Al2Si in Imma | r²SCAN | magnetic moment: 0.00 μB/atom
Mn₃InGaAs₄ in Cmmm | r2SCAN+rVV10 | magnetic moment: 0.33 μB/atom
Gd3In5O12 in Ia-3d | r²SCAN (remark: the magnetic order is undecided) | magnetic moment: 1.05 μB/atom
WNi3P4 in P21/c | r2SCAN+rVV10 | magnetic moment: 0.00 μB/atom
Sr4Fe6O12Te in I-43m | r²SCAN | magnetic moment: 0.00 μB/atom
Zn₂InRuO₆ in R3 | r²SCAN | magnetic moment: 0.00 μB/atom
Fe₅CoGaGe in P4/mmm | r²SCAN | magnetic moment: 1.86 μB/atom
LiBeTiF₇ in Cm | r2SCAN+U | magnetic moment: 0.00 μB/atom
BiSbS in Cm | r2SCAN+rVV10 | magnetic moment: 0.00 μB/atom
SnWO₅ in P2₁ | r2SCAN+rVV10 | magnetic moment: 0.00 μB/atom
LiAlCl₄ in P2₁/c | PBE0 | magnetic moment: 0.00 μB/atom
TlAgS in Pnma | r²SCAN | magnetic moment: 0.00 μB/atom
BiCu(CO₃)₂ in Pna2₁ | r2SCAN+rVV10 | magnetic moment: 0.00 μB/atom
Sm2YCuO5 in P21/m | r²SCAN (remark: 4f moments left out) | magnetic moment: 0.00 μB/atom
Cu₂AuO₃ in C2 | r²SCAN | magnetic moment: 0.00 μB/atom
MgZnO₂ in Pmc2₁ | r²SCAN | magnetic moment: 0.00 μB/atom
ScMn₂Si₂ in I4/mmm | r2SCAN+rVV10 | magnetic moment: 0.00 μB/atom
YVI5 in P2/c | r2SCAN+U+rVV10 (remark: the magnetic order is undecided) | magnetic moment: 0.00 μB/atom
bct In | r²SCAN | magnetic moment: 0.00 μB/atom
NiAlSb in Pmmn | r2SCAN+rVV10 | magnetic moment: 0.00 μB/atom
Li7O2 in P-3m1 | r²SCAN | magnetic moment: 0.00 μB/atom
FeCoRu2As8 in P2/m | r²SCAN | magnetic moment: 0.00 μB/atom
FeCoAg₂ in I4/mmm | r²SCAN (remark: the magnetic order is undecided) | magnetic moment: 1.26 μB/atom
CsZnSb in P6₃/mmc | r2SCAN+rVV10 | magnetic moment: 0.00 μB/atom